DFT results

α-cristobalite SiO₂(101) with a single-silanol density of 4.9 nm⁻², after 0.6 nm⁻² of OH were swapped for Cl, periodic surface cell, 1.63 nm² in area
functional: r²SCAN+rVV10
mean atoms-in-molecules (AIM) charge by Bader partitioning for added Cl with Si coordination number 1: -0.79 e
⟨d(Cl–Si)⟩ for added Cl bonded to 1 Si: 2.044 Å

initially bare (101̄0)-oriented AlN after a surface uptake of 2.2 × 10¹⁴ HF/cm², periodic surface cell, 0.93 nm² in area
functional: r²SCAN+rVV10
mean atoms-in-molecules (AIM) charge by Bader partitioning for added H with N coordination number 1: 0.41 e
⟨d(H–N)⟩ for added H bonded to 1 N: 1.025 Å

Br-exchanged Si(100)-(2×1):H (one H per dimer atom) with 5.1 H per nm² converted to Br, periodic surface cell, 1.18 nm² in area
functional: r²SCAN+rVV10
mean atoms-in-molecules (AIM) charge by Bader partitioning for added Br with Si coordination number 1: -0.68 e
⟨d(Br–Si)⟩ for added Br bonded to 1 Si: 2.229 Å

previously adsorbate-free (1̄11) face of monoclinic-phase HfO₂ in which 10.7 oxygen atoms per nm² have been exchanged for sulfur, periodic surface cell, 1.31 nm² in area
functional: r²SCAN+rVV10
remark: a rebuilt layer, which a real surface needn't reach
mean atoms-in-molecules (AIM) charge by Bader partitioning for added S with Hf coordination number 3: -1.12 e
⟨d(S–Hf)⟩ for added S bonded to 3 Hf: 2.558 Å